DFT results

t-HfO2 (101) slab in vacuum (P42/nmc, 5 cation layers), planes indexed using lattice constants 3.6, 3.6, 5.2 Å, after adsorption of 4 HF on each face of the 45 Å² cell
functional: r²SCAN+rVV10
remark: not checked against measurements; it may have no barrier to the lower form; sensitive to the arrangement of H; only metastable
bond length averaged over cation layer 1 counting inward from the surface with the higher vacuum level E_vac: 2.087 Å
bond length averaged over cation layer 2 counting inward from the surface with the higher vacuum level E_vac: 2.125 Å
bond length averaged over cation layer 3 counting inward from the surface with the higher vacuum level E_vac: 2.137 Å
bond length averaged over cation layer 4 counting inward from the surface with the higher vacuum level E_vac: 2.122 Å
bond length averaged over cation layer 5 counting inward from the surface with the higher vacuum level E_vac: 2.087 Å

Ta(NH2)* + CH3OH* formation from Ta(CH3OH)(NH2)* on the (10-11) plane of ε-TaN with a terminating N layer
functional: harmonic transition-state theory on r²SCAN+rVV10//rev-vdW-DF2
remark: the same calculation in rev-vdW-DF2 missed its lab check on barriers
log10 kf(200 °C) in s⁻¹: 6.2
log10 kf(300 °C) in s⁻¹: 7.5
log10 kf(400 °C) in s⁻¹: 8.5
log10 of the site-normalized backward rate constant in s⁻¹ at unit coverages, 300 °C: 6.4

gaseous CoMe⁻, quartet, anion of: methylcobalt
functional: ωB97X-D3(BJ)
remark: a ground state's spin is unsure
d(Co–C): 2.023 Å

one F atom replacing one O atom in a-InGaZnO4 at a reduced density of 5.24 g/cm³, O site with d(O–Ga) = 1.87 Å and d(O–In) = 2.11, 2.15 Å in the defect-free cell, εF at CBM, μ = ½E(F2) and ½E(O2)
functional: DD-PBE0
remark: a learned potential made the glass; not checked against measurements; one site in one model
defect formation energy, q = +1: 0.07 eV
defect formation energy, q = -1: 0.51 eV

rhombohedral LaAlO3 (space group R-3c), Pt on Al's site
functional: HSE06
remark: this charge state isn't settled
r_min(Pt–O), charge state q = +2: 1.92 Å
platinum displacement from the lattice site in the +2 charge state: 0.00 Å
r_min(Pt–O), charge state q = +1: 1.97 Å
platinum displacement from the lattice site in the +1 charge state: 0.00 Å
r_min(Pt–O), charge state q = 0: 2.00 Å
platinum displacement from the lattice site in the 0 charge state: 0.00 Å

gas-phase reaction Y(OiPr)3 + H2O → Y(OH)(OiPr)2 + iPrOH
functional: r²SCAN-D4//PBE0-D3(BJ)
remark: not checked against measurements
heat of reaction at 298 K (ΔH, negative if exothermic): 6.6 kJ/mol

non-crystalline Si3N4 with 4.3 surface NH2 and 4.3 surface NH per square nanometer, reaction N-H* + Ru(acac)3 → N-Ru(acac)2* + Hacac (Ru(acac)3 = tris(acetylacetonato)ruthenium) at a full inhibitor layer of acetic acid (bound by AcOH + NH2* → C2H3O2* + NH3; 4.3 per nm²), less one molecule per cell,, 1.16 nm² surface unit cell, gas-phase pressure of 10 Pa
functional: transition-state theory on HSE06-D3(BJ)//r²SCAN+rVV10
remark: not checked against measurements; from a constrained structure, not a true saddle; its edge-sharing tetrahedra may be unusually reactive; one patch of a glass that a learned potential made; the slab has a lower form; with estimated vibrations
Arrhenius activation energy at 250 °C, relative to the adsorbed state: 2.84 eV
log10(k/s⁻¹) from the adsorbed state at 250 °C: -15.7
log10 γ (γ = reaction probability per collision) at 250 °C: -24.3

initially bare Cu(110), after adsorbing 8.4 N per nm², removal of one surface atom as Cu(g), 0.72 nm² cell
functional: rev-vdW-DF2//r²SCAN+rVV10
remark: not checked against measurements; a rebuilt layer, which a real surface needn't reach; an upper bound
ΔE_removal at the most favorable site found, with any ligands drawn from the surface: 3.67 eV